Calculated properties

With DFT (PBEsol), we obtain for YAg$_2$GaSi in Cmcm an enthalpy of formation of -0.46 eV atom⁻¹.